Within RPBE, Ti at the Σ11 (113)[1-10] symmetric tilt grain boundary in bcc Mo (1.01 solute atoms per nm²) (remark: the same calculation in r2SCAN missed its lab check) is found to have a segregation energy at the most stable site, relative to the most stable site in bulk Mo (negative = bound) of -0.27 eV.